Relaxed structures from a DFT study of an O vacancy in a stack of monoclinic HfO2(001) between TiN(111) electrodes

They can include metastable forms and reference structures, such as a clean host or a free molecule. Learned potentials proposed many of the starting structures, and made any amorphous part.

A periodic cell (Hf72N60O143Ti80, net moment 0.8 μB), relaxed in HSE06:
355
Lattice="15.3412 0 0 0 10.3626 0 -0.6477 1.15 25.4566" pbc="T T T"
Ti 6.415 5.382 0.042
Ti 4.812 7.984 0.038
Ti 14.06 7.983 0.01
Ti 0.258 0.227 0.128
Ti 6.425 0.177 0.114
Ti 1.708 2.721 0.134
Ti 4.848 2.702 0.103
Ti 7.944 2.768 0.12
Ti 14.078 2.778 0.055
Ti 9.384 5.336 0.141
Ti 0.214 5.413 0.117
Ti 7.856 7.965 0.107
Ti 9.389 0.104 0.167
Ti 1.722 7.942 0.155
N 11.012 1.023 1.144
N 3.313 3.592 1.148
N 1.808 6.192 1.147
N 4.829 6.195 1.145
N 11 6.198 1.121
N 12.51 8.831 1.139
N 1.835 1.011 1.165
N 4.822 1.017 1.182
N 7.91 1.023 1.244
N 14.056 1.052 1.17
N 0.243 3.62 1.186
N 6.384 3.637 1.155
N 9.481 3.602 1.185
N 12.526 3.658 1.155
N 7.908 6.212 1.193
N 14.012 6.242 1.175
N 0.207 8.804 1.182
N 3.298 8.784 1.181
N 6.381 8.772 1.199
N 9.451 8.757 1.195
Ti 3.294 1.84 2.347
Ti 9.423 1.915 2.349
Ti 12.538 1.882 2.286
Ti 1.822 4.49 2.312
Ti 4.815 4.457 2.298
Ti 11.018 4.479 2.323
Ti 14.033 4.486 2.329
Ti 3.314 7.04 2.312
Ti 9.439 7.079 2.328
Ti 12.5 7.055 2.266
Ti 4.842 9.65 2.319
Ti 1.793 9.658 2.33
Ti 11.006 9.662 2.343
Ti 14.033 9.667 2.327
Ti 0.258 1.879 2.407
Ti 6.423 1.896 2.385
Ti 7.884 4.497 2.38
Ti 6.398 7.034 2.361
Ti 0.223 7.082 2.396
Ti 7.918 9.659 2.413
N 9.466 0.163 3.607
N 12.509 0.178 3.567
N 1.78 2.737 3.604
N 4.838 2.742 3.581
N 7.921 2.762 3.618
N 11.002 2.765 3.58
N 14.036 2.765 3.574
N 0.243 5.332 3.576
N 3.305 5.33 3.58
N 6.371 5.338 3.586
N 9.456 5.342 3.599
N 12.51 5.363 3.561
N 1.773 7.915 3.6
N 4.838 7.911 3.58
N 7.921 7.922 3.609
N 10.994 7.937 3.578
N 14.029 7.947 3.568
N 0.236 10.51 3.589
N 3.302 10.509 3.594
N 6.372 10.522 3.6
Ti 4.863 0.966 4.816
Ti 7.925 1.066 4.835
Ti 10.985 1.054 4.837
Ti 14.026 1.06 4.832
Ti 3.29 3.581 4.823
Ti 6.356 3.617 4.83
Ti 12.534 3.595 4.831
Ti 0.268 3.663 4.793
Ti 1.748 6.137 4.833
Ti 4.851 6.143 4.797
Ti 10.985 6.233 4.836
Ti 14.033 6.241 4.821
Ti 7.935 6.256 4.841
Ti 0.268 8.843 4.803
Ti 3.285 8.761 4.827
Ti 6.356 8.797 4.829
Ti 12.542 8.774 4.825
Ti 1.744 0.955 4.852
Ti 9.432 3.605 4.854
Ti 9.437 8.783 4.866
N 0.247 1.847 6.016
N 3.314 1.854 6.02
N 6.374 1.861 5.997
N 9.491 1.897 5.987
N 12.455 1.937 6.027
N 1.797 4.437 6.007
N 4.801 4.49 5.972
N 7.889 4.467 6.028
N 10.993 4.5 6.007
N 14.065 4.476 5.978
N 0.248 7.027 6.013
N 3.317 7.036 6.014
N 6.369 7.038 5.994
N 9.499 7.076 5.992
N 12.46 7.115 6.023
N 1.8 9.617 6.013
N 7.891 9.645 6.031
N 4.796 9.666 5.973
N 10.993 9.68 6.006
N 14.064 9.653 5.982
Ti 4.911 2.8 7.049
Ti 4.917 7.976 7.046
Ti 1.742 2.743 7.107
Ti 14.056 2.705 7.076
Ti 0.249 5.205 7.128
Ti 3.326 5.302 7.133
Ti 6.365 5.263 7.097
Ti 9.426 5.397 7.087
Ti 12.621 5.382 7.052
Ti 1.742 7.917 7.106
Ti 14.052 7.882 7.076
Ti 0.247 10.384 7.132
Ti 6.364 10.445 7.093
Ti 3.327 10.482 7.136
Ti 9.425 10.583 7.088
Ti 12.619 10.564 7.056
Ti 7.927 2.66 7.154
Ti 10.987 2.847 7.223
Ti 7.925 7.839 7.152
Ti 10.986 8.028 7.221
O 13.941 1.074 8.41
O 3.324 3.402 8.369
O 6.258 3.535 8.434
O 13.941 6.253 8.413
O 3.327 8.581 8.364
O 6.261 8.718 8.43
O 7.916 0.881 8.53
O 0.414 3.531 8.543
O 7.909 6.064 8.527
O 0.414 8.71 8.543
O 11.2 2.877 9.239
O 11.197 8.057 9.239
Hf 4.242 1.753 9.618
Hf 4.24 6.932 9.618
Hf 9.537 7.034 9.65
Hf 9.539 1.855 9.652
Hf 15.013 2.051 9.847
Hf 2.18 4.509 9.794
Hf 15.013 7.233 9.849
Hf 2.179 9.69 9.791
Hf 12.239 4.448 9.856
Hf 7.295 4.508 9.908
Hf 12.236 9.626 9.858
Hf 7.296 9.689 9.908
O 5.609 0.484 10.304
O 5.61 5.667 10.307
O 10.691 5.581 10.431
O 10.686 10.756 10.427
O 0.6 5.585 10.464
O 0.593 10.757 10.452
O 13.793 3.405 10.815
O 13.79 8.584 10.819
O 8.746 3.323 10.912
O 8.746 8.503 10.913
O 3.552 3.298 10.957
O 3.548 8.479 10.953
O 3.179 0.702 11.174
O 8.312 0.751 11.215
O 13.534 0.835 11.193
O 3.183 5.88 11.18
O 8.314 5.932 11.217
O 13.538 6.016 11.204
O 1.006 3.2 11.38
O 1.001 8.373 11.382
O 6.325 3.539 11.571
O 6.324 8.721 11.572
O 11.475 3.613 11.806
O 11.476 8.793 11.812
Hf 4.749 4.764 12.122
Hf 14.941 4.766 12.129
Hf 4.745 9.945 12.117
Hf 14.938 9.947 12.124
Hf 9.86 4.796 12.202
Hf 9.858 9.976 12.203
Hf 2.442 2.195 12.542
Hf 2.439 7.37 12.541
Hf 7.578 2.218 12.552
Hf 12.69 2.211 12.556
Hf 7.579 7.401 12.554
Hf 12.69 7.39 12.564
O 5.969 0.992 12.937
O 5.973 6.173 12.94
O 0.898 0.892 12.996
O 11.068 1.042 12.972
O 0.913 6.047 13.03
O 11.073 6.216 12.981
O 4.029 3.309 13.511
O 9.141 3.299 13.55
O 14.273 3.267 13.481
O 14.273 8.449 13.493
O 4.025 8.487 13.505
O 9.144 8.48 13.555
O 3.599 0.668 13.777
O 8.706 0.664 13.811
O 8.709 5.846 13.816
O 13.85 5.804 13.828
O 3.606 5.852 13.79
O 13.838 10.983 13.809
O 1.624 3.034 14.281
O 6.757 2.999 14.326
O 1.618 8.213 14.26
O 6.76 8.181 14.328
O 11.956 2.904 14.457
O 11.955 8.079 14.461
Hf 0.023 1.745 14.764
Hf 5.143 1.768 14.755
Hf 10.266 1.768 14.793
Hf 0.029 6.933 14.778
Hf 10.268 6.944 14.802
Hf 5.146 6.956 14.761
Hf 13.156 4.349 15.226
Hf 2.907 4.379 15.185
Hf 8.023 4.367 15.198
Hf 2.903 9.549 15.174
Hf 8.025 9.549 15.202
Hf 13.148 9.537 15.214
O 11.463 10.661 15.54
O 11.47 5.488 15.556
O 6.383 5.563 15.575
O 6.382 10.737 15.569
O 1.288 10.751 15.587
O 1.334 5.642 15.664
O 14.701 3.226 16.134
O 4.454 3.253 16.129
O 4.46 8.437 16.123
O 9.586 3.26 16.168
O 9.591 8.438 16.179
O 14.71 8.431 16.153
O 4.028 5.895 16.434
O 9.132 5.907 16.43
O 4.021 11.077 16.41
O 9.131 11.087 16.411
O 14.263 11.077 16.434
O 14.285 5.909 16.46
O 7.208 3.589 16.983
O 2.129 3.651 17.019
O 2.105 8.765 16.991
O 7.217 8.77 17
O 12.402 3.688 17.103
O 12.404 8.864 17.102
Hf 5.583 4.79 17.4
Hf 10.702 4.801 17.409
Hf 0.475 9.987 17.413
Hf 5.569 9.958 17.391
Hf 10.697 9.977 17.398
Hf 0.535 4.877 17.462
Hf 3.339 2.201 17.815
Hf 8.456 2.203 17.819
Hf 13.618 2.221 17.834
Hf 3.31 7.357 17.825
Hf 8.471 7.386 17.839
Hf 13.602 7.404 17.855
O 11.896 1.102 18.119
O 11.901 6.288 18.145
O 1.691 1.043 18.18
O 6.829 0.975 18.226
O 6.84 6.162 18.239
O -0.174 3.348 18.778
O 4.898 3.314 18.763
O 10.008 3.31 18.775
O -0.195 8.532 18.811
O 4.877 8.49 18.767
O 10.019 8.502 18.799
O 9.576 5.843 19.039
O 4.46 11.035 19.039
O 9.556 11.013 19.005
O 4.468 5.859 19.067
O 14.77 5.864 19.064
O 14.696 11.043 19.07
O 2.564 2.923 19.65
O 7.634 2.973 19.603
O 2.549 8.081 19.638
O 7.649 8.147 19.644
O 12.873 2.861 19.726
O 12.861 8.05 19.76
Hf 11.167 1.735 19.989
Hf 6.028 1.753 20.026
Hf 6.047 6.926 20.043
Hf 11.16 6.924 20.031
Hf 0.898 1.783 20.068
Hf 0.894 6.984 20.094
Hf 3.726 4.381 20.428
Hf 8.914 4.355 20.444
Hf 3.738 9.555 20.418
Hf 8.906 9.579 20.442
Hf 14.044 4.375 20.461
Hf 14.031 9.572 20.494
O 12.365 5.498 20.718
O 12.347 10.661 20.742
O 2.097 5.553 20.805
O 2.107 10.707 20.785
O 7.293 5.578 20.964
O 7.266 10.751 20.963
O 10.55 3.294 21.328
O 0.218 3.234 21.43
O 5.293 3.217 21.382
O 5.325 8.407 21.38
O 10.481 8.465 21.396
O 0.186 8.414 21.493
O 9.961 11.069 21.557
O 4.923 5.831 21.73
O 9.973 5.881 21.653
O 4.892 11.037 21.669
O -0.255 11.053 21.72
O -0.267 5.862 21.752
O 8.103 3.462 22.166
O 2.938 3.662 22.235
O 13.26 3.803 22.346
O 8.037 8.688 22.279
O 2.99 8.854 22.255
O 13.26 9.048 22.471
Hf 6.441 4.575 22.624
Hf 6.372 9.828 22.64
Hf 1.288 4.761 22.728
Hf 11.547 4.774 22.704
Hf 11.458 9.94 22.717
Hf 1.326 9.936 22.757
Hf 14.033 2.031 22.902
Hf 14.057 7.265 22.947
Hf 4.022 2.141 22.969
Hf 9.686 2.305 22.963
Hf 4.113 7.324 22.952
Hf 9.465 7.458 22.958
O 12.097 1.472 23.152
O 12.13 6.638 23.201
O 2.257 1.25 23.336
O 2.486 6.275 23.335
O 5.64 3.132 24.091
O 5.703 8.328 24.104
O -0.156 3.065 24.235
O 7.29 5.603 24.199
O 4.47 10.84 24.319
O 7.212 10.771 24.256
O 10.094 10.952 24.262
O 8.698 2.963 24.552
Ti 11.914 1.305 25.286
Ti 2.631 6.426 25.343
Ti 11.914 6.498 25.304
Ti 2.645 1.197 25.376
Ti 10.384 3.902 25.429
Ti 10.331 9.121 25.421

A periodic cell (Hf72N60O143Ti80, net moment 2.6 μB), relaxed in HSE06:
355
Lattice="15.3412 0 0 0 10.3626 0 -0.6477 1.15 25.4566" pbc="T T T"
Ti 6.413 5.386 0.042
Ti 4.805 7.984 0.035
Ti 14.057 7.984 0.014
Ti 0.256 0.231 0.128
Ti 6.425 0.181 0.112
Ti 1.709 2.725 0.135
Ti 4.847 2.703 0.105
Ti 7.948 2.765 0.126
Ti 14.075 2.781 0.062
Ti 9.381 5.335 0.142
Ti 0.209 5.415 0.115
Ti 7.856 7.964 0.112
Ti 9.381 0.103 0.17
Ti 1.72 7.944 0.158
N 11.01 1.021 1.146
N 3.312 3.595 1.146
N 1.804 6.194 1.146
N 4.827 6.196 1.144
N 10.997 6.198 1.129
N 12.509 8.832 1.142
N 1.834 1.012 1.166
N 4.821 1.017 1.182
N 7.908 1.023 1.248
N 14.055 1.053 1.172
N 0.243 3.623 1.186
N 6.385 3.638 1.154
N 9.484 3.604 1.188
N 12.525 3.659 1.157
N 7.908 6.212 1.196
N 14.011 6.242 1.18
N 0.206 8.807 1.183
N 3.295 8.787 1.182
N 6.381 8.771 1.198
N 9.454 8.757 1.197
Ti 3.292 1.842 2.347
Ti 9.422 1.916 2.348
Ti 12.539 1.882 2.29
Ti 1.821 4.493 2.312
Ti 4.813 4.457 2.297
Ti 11.018 4.478 2.325
Ti 14.032 4.485 2.334
Ti 3.314 7.041 2.31
Ti 9.437 7.079 2.329
Ti 12.501 7.057 2.271
Ti 1.793 9.661 2.331
Ti 4.843 9.651 2.319
Ti 11.006 9.663 2.346
Ti 14.033 9.669 2.331
Ti 0.258 1.88 2.407
Ti 6.423 1.894 2.39
Ti 7.884 4.5 2.383
Ti 6.397 7.03 2.363
Ti 0.222 7.085 2.399
Ti 7.919 9.662 2.416
N 9.465 0.164 3.609
N 12.508 0.179 3.57
N 1.779 2.739 3.604
N 4.836 2.742 3.58
N 7.922 2.764 3.619
N 11.001 2.766 3.582
N 14.036 2.766 3.577
N 0.242 5.335 3.577
N 3.304 5.33 3.58
N 6.37 5.339 3.586
N 9.454 5.343 3.602
N 12.509 5.364 3.564
N 1.772 7.916 3.601
N 4.836 7.911 3.58
N 7.92 7.922 3.609
N 10.992 7.938 3.58
N 14.029 7.948 3.571
N 0.235 10.512 3.59
N 3.3 10.509 3.593
N 6.37 10.523 3.601
Ti 4.858 0.966 4.816
Ti 7.924 1.066 4.835
Ti 10.984 1.055 4.837
Ti 14.024 1.064 4.834
Ti 3.291 3.578 4.824
Ti 6.356 3.62 4.831
Ti 12.533 3.595 4.834
Ti 0.27 3.667 4.798
Ti 1.749 6.137 4.833
Ti 4.848 6.143 4.796
Ti 10.983 6.232 4.837
Ti 14.031 6.244 4.824
Ti 7.934 6.257 4.844
Ti 0.269 8.846 4.808
Ti 3.283 8.758 4.829
Ti 6.356 8.8 4.828
Ti 12.541 8.774 4.827
Ti 1.742 0.957 4.854
Ti 9.43 3.605 4.855
Ti 9.435 8.783 4.868
N 0.244 1.848 6.018
N 3.313 1.854 6.02
N 6.372 1.861 5.999
N 9.49 1.899 5.987
N 12.452 1.938 6.028
N 1.798 4.438 6.01
N 4.799 4.489 5.971
N 7.887 4.468 6.03
N 10.991 4.501 6.008
N 14.063 4.476 5.982
N 0.247 7.027 6.016
N 3.317 7.037 6.014
N 6.367 7.039 5.995
N 9.498 7.078 5.994
N 12.456 7.116 6.024
N 1.8 9.618 6.015
N 7.889 9.646 6.034
N 4.794 9.665 5.971
N 10.992 9.682 6.007
N 14.062 9.654 5.986
Ti 4.908 2.801 7.049
Ti 4.915 7.976 7.046
Ti 1.738 2.74 7.11
Ti 14.053 2.705 7.082
Ti 0.248 5.206 7.134
Ti 3.326 5.303 7.129
Ti 6.361 5.261 7.098
Ti 9.424 5.399 7.088
Ti 12.62 5.384 7.055
Ti 1.74 7.915 7.109
Ti 14.046 7.882 7.081
Ti 0.249 10.387 7.137
Ti 6.36 10.444 7.093
Ti 3.327 10.484 7.134
Ti 9.422 10.586 7.088
Ti 12.617 10.567 7.059
Ti 7.926 2.664 7.161
Ti 10.986 2.849 7.223
Ti 7.924 7.841 7.155
Ti 10.985 8.03 7.221
O 13.927 1.065 8.421
O 3.323 3.405 8.369
O 6.248 3.533 8.438
O 13.932 6.247 8.421
O 3.328 8.582 8.366
O 6.254 8.716 8.434
O 7.912 0.881 8.532
O 0.414 3.547 8.547
O 7.906 6.066 8.53
O 0.416 8.724 8.546
O 11.2 2.88 9.245
O 11.197 8.061 9.243
Hf 4.241 1.757 9.615
Hf 9.539 1.857 9.648
Hf 4.239 6.936 9.616
Hf 9.54 7.034 9.646
Hf 15.018 2.051 9.834
Hf 2.182 4.519 9.788
Hf 12.244 4.451 9.849
Hf 15.017 7.235 9.838
Hf 12.241 9.631 9.848
Hf 2.183 9.701 9.783
Hf 7.299 4.507 9.898
Hf 7.299 9.688 9.899
O 5.607 0.483 10.307
O 5.609 5.666 10.308
O 10.694 5.58 10.432
O 10.688 10.757 10.427
O 0.603 5.591 10.473
O 0.596 10.761 10.461
O 13.797 3.403 10.818
O 13.793 8.585 10.818
O 8.749 3.325 10.918
O 8.747 8.504 10.917
O 3.554 3.305 10.959
O 3.549 8.486 10.958
O 3.179 0.711 11.182
O 8.312 0.753 11.216
O 13.533 0.831 11.198
O 3.185 5.886 11.188
O 8.315 5.934 11.217
O 13.537 6.015 11.202
O 1.007 3.207 11.397
O 0.999 8.375 11.396
O 6.326 3.539 11.572
O 6.326 8.722 11.576
O 11.481 3.616 11.817
O 11.479 8.795 11.818
Hf 4.753 4.765 12.112
Hf 14.943 4.764 12.122
Hf 4.748 9.949 12.109
Hf 14.939 9.945 12.116
Hf 9.862 4.794 12.197
Hf 9.861 9.977 12.195
Hf 2.445 2.203 12.537
Hf 7.58 2.221 12.546
Hf 2.44 7.375 12.535
Hf 7.585 7.404 12.545
Hf 12.693 2.207 12.55
Hf 12.691 7.39 12.554
O 5.967 0.998 12.939
O 5.975 6.177 12.94
O 0.898 0.898 13.008
O 11.07 1.041 12.974
O 0.918 6.042 13.043
O 11.073 6.22 12.98
O 4.028 3.311 13.514
O 14.273 3.264 13.497
O 14.274 8.446 13.496
O 4.028 8.488 13.515
O 9.145 3.296 13.555
O 9.148 8.477 13.557
O 3.599 0.668 13.783
O 8.708 0.66 13.811
O 8.709 5.844 13.817
O 13.847 5.801 13.818
O 3.609 5.852 13.799
O 13.843 10.978 13.813
O 1.63 3.037 14.298
O 6.758 3.003 14.327
O 1.62 8.214 14.265
O 6.764 8.183 14.329
O 11.959 2.891 14.464
O 11.961 8.073 14.469
Hf 5.142 1.775 14.748
Hf 5.159 6.952 14.748
Hf 0.034 1.737 14.751
Hf 10.266 1.762 14.791
Hf 0.029 6.936 14.766
Hf 10.265 6.946 14.795
Hf 2.91 4.391 15.187
Hf 8.03 4.364 15.195
Hf 13.135 4.356 15.203
Hf 2.908 9.55 15.168
Hf 8.031 9.548 15.197
Hf 13.147 9.533 15.211
O 11.463 5.475 15.547
O 11.466 10.655 15.544
O 6.385 5.559 15.574
O 1.292 10.74 15.589
O 6.39 10.745 15.566
O 1.329 5.655 15.695
O 4.449 3.262 16.133
O 4.475 8.44 16.138
O 9.593 3.259 16.172
O 14.745 3.275 16.155
O 9.595 8.437 16.179
O 14.717 8.432 16.161
O 4.032 5.909 16.439
O 9.137 5.906 16.431
O 14.25 5.907 16.433
O 4.028 11.082 16.412
O 9.134 11.086 16.412
O 14.272 11.098 16.431
O 7.213 3.59 16.985
O 2.134 3.67 17.041
O 2.113 8.746 16.993
O 7.227 8.778 17.003
O 12.419 3.683 17.1
O 12.415 8.869 17.111
Hf 0.419 4.74 17.374
Hf 5.59 4.785 17.399
Hf 10.706 4.797 17.411
Hf 0.483 9.981 17.414
Hf 5.599 9.993 17.385
Hf 10.689 9.968 17.399
Hf 3.346 2.201 17.825
Hf 8.469 2.208 17.823
Hf 3.426 7.42 17.802
Hf 8.474 7.383 17.841
Hf 13.586 2.188 17.854
Hf 13.606 7.406 17.852
O 11.885 1.093 18.127
O 11.917 6.279 18.141
O 1.692 1.043 18.174
O 6.838 0.99 18.228
O 6.838 6.163 18.239
O -0.192 3.307 18.781
O 4.901 3.324 18.769
O 10.022 3.305 18.779
O -0.159 8.504 18.816
O 4.905 8.512 18.759
O 10.027 8.492 18.799
O 9.586 5.838 19.034
O -0.466 5.853 19.016
O 4.468 11.041 19.041
O 9.553 11.006 19.006
O 4.46 5.872 19.058
O 14.696 11.017 19.068
O 7.644 2.972 19.607
O 2.556 8.056 19.607
O 7.658 8.135 19.647
O 12.873 2.846 19.738
O 2.571 2.909 19.657
O 12.887 8.033 19.758
Hf 11.152 1.728 20.006
Hf 6.038 1.75 20.042
Hf 11.166 6.917 20.036
Hf 0.903 1.768 20.075
Hf 6.064 6.91 20.06
Hf 0.875 7.025 20.158
Hf 3.736 4.376 20.436
Hf 3.74 9.556 20.428
Hf 8.924 4.351 20.457
Hf 14.057 4.365 20.465
Hf 8.91 9.57 20.453
Hf 14.021 9.575 20.508
O 2.093 5.545 20.729
O 12.395 5.502 20.706
O 12.342 10.647 20.732
O 2.103 10.686 20.774
O 7.304 5.575 20.97
O 7.268 10.741 20.961
O 10.561 3.292 21.33
O 0.23 3.23 21.421
O 5.302 3.206 21.389
O 5.324 8.396 21.374
O 10.493 8.46 21.392
O 0.189 8.408 21.514
O 9.992 5.875 21.64
O 9.961 11.066 21.559
O 4.93 5.819 21.724
O -0.256 5.87 21.742
O -0.254 11.047 21.725
O 4.891 11.022 21.668
O 8.112 3.462 22.17
O 2.946 3.671 22.233
O 2.982 8.84 22.243
O 13.276 3.805 22.335
O 8.048 8.679 22.281
O 13.263 9.049 22.47
Hf 6.45 4.569 22.643
Hf 1.286 4.746 22.746
Hf 11.557 4.765 22.715
Hf 6.379 9.816 22.651
Hf 11.455 9.934 22.728
Hf 1.331 9.937 22.785
Hf 14.029 2.024 22.913
Hf 4.028 2.142 22.976
Hf 9.705 2.305 22.983
Hf 4.113 7.314 22.951
Hf 14.034 7.255 22.963
Hf 9.488 7.451 22.97
O 12.087 1.478 23.137
O 12.1 6.651 23.193
O 2.26 1.255 23.323
O 2.477 6.271 23.305
O 5.652 3.129 24.091
O 5.707 8.325 24.097
O -0.151 3.074 24.226
O 7.307 5.609 24.197
O 4.472 10.839 24.314
O 7.216 10.771 24.252
O 10.095 10.949 24.266
O 8.697 2.964 24.554
Ti 11.907 1.307 25.291
Ti 2.627 6.43 25.339
Ti 11.907 6.502 25.31
Ti 2.644 1.2 25.38
Ti 10.389 3.902 25.431
Ti 10.333 9.117 25.423
